First-principles data

hybrid DFT (HSE06) run on Ti₈Nb (I4/mmm, No. 139), (110) surface plane, 12.3-Å-thick slab (remark: doubtful: it includes the strain energy of another functional's geometry) finished: E_surf = 1.87 J/m^2